DFT results

When the 99Ru nuclear gamma resonance (NGR) spectrum of LiSr2RuN4 (space group P21/m) is calculated with r2SCAN, the Ru Mössbauer shift δ (w.r.t. Ru metal) is 0.74 mm/s, the quadrupole coupling eQV_zz at the Ru site is -0.56 mm/s, the electric field gradient (EFG) V_zz at ruthenium nuclei is -7.26 ×10²¹ V/m² and the quadrupole asymmetry parameter for ruthenium is 0.02.